With HSE06, we obtain for LiMg6GaO8 in Fm-3m, #225 a net magnetization of 0.00 μB/atom.